Simulation summary

PBEsol predicts that rocksalt NaH (biaxially strained by -1% in the (001) plane) has an ε_s of 9.4.